Computed values

compound	space group	case	functional	substitution energy E_sub [eV]
trigonal NbGe₂	P3₂12, trigonal	Pt_Ge center, 1 in 18	r2SCAN	0.14